When CuPtAl2 in Pmmm, no. 47 is calculated with MACE-MPA-0 (machine-learned potential) (remark: doubtful: it relaxed to a cell whose proportions differ from the given one's by over 8%), the energy of formation is -0.59 eV per atom.
When Ba2Sr2As2O in I4/mmm is calculated with PBEsol, the hole mass (harmonic mean over directions) is 0.230 m_e, the shear modulus (Hill average) is 29.81 GPa, the Young's modulus (Hill average) is 73.98 GPa, the elastic constant C11 is 101.2 GPa and the elastic constant C12 is 24.34 GPa.
We ran r2SCAN on ScZrRh2 in Fm-3m and found that its density of states within about 0.2 eV of the Fermi level is 0.767 states/eV per atom and its mean Fermi velocity is 4.501 10⁵ m/s.
When BaCuBiTe3 in P2_1/m, no. 11 is calculated with r2SCAN, the volume is 34.1 Å³ per atom.
When Sr2Mg3O5 in Immm, no. 71 (+0.8% uniaxial strain along [001]) is calculated with r2SCAN, the longest distance from Sr to its first shell of neighbours is 2.739 Å and the mean transverse strain is -0.205 %.
When VS in P-6m2 is calculated with TM, the density of states within about 0.4 eV of the Fermi level is 0.709 states/eV per atom.
We ran LDA on YCuSe2 in R-3m, no. 166 and found that its energy of formation is -1.04 eV per atom.
We ran r2SCAN on Be2CdZnTe2Se2 in Pmm2, no. 25 and found that its static permittivity is 9.8.
When InAl4P5 in R3m, no. 160 is calculated with GFN1-xTB (tight binding), the lowest optical phonon at the zone centre (negative if imaginary) is 42.94 cm⁻¹.
When Cu2GeSSe2 in Cmc21 (+2.4% biaxial strain in the (010) plane, other dimensions held) is calculated with r2SCAN (remark: doubtful: the gap is so narrow that the bands may be crossed or inverted), the calculated smallest direct gap is 0.138 eV.
We ran HSE06 on AgNiAu3Sn in R3m, no. 160 and found that its energy of formation is 0.09 eV per atom.
When NaSrSb in F-43m, no. 216 is calculated with PET-OMAD-S (machine-learned potential), the lowest optical phonon at the zone centre (negative if imaginary) is 125.2 cm⁻¹.